{"formula": "Zr₁₀Ir₃Bi₃O₂", "sg": "P-62m", "xc": "DFT (PBEsol)", "formation energy [eV per atom]": -1.01}
{"formula": "Nb₅SbSe₃", "sg": "P4₂/m", "case": "non-spin-polarized", "xc": "r²SCAN+rVV10", "formation energy [eV per atom]": -0.71}
{"formula": "Ca3MgSe4", "sg": "Cmmm", "xc": "r²SCAN+rVV10", "bulk modulus [GPa]": 57}
{"formula": "GaP₂O₂N₃", "sg": "Pbam", "xc": "HSE06 hybrid DFT", "calculated least direct gap [eV]": 4.60, "calculated band gap with spin-orbit coupling [eV]": 4.59}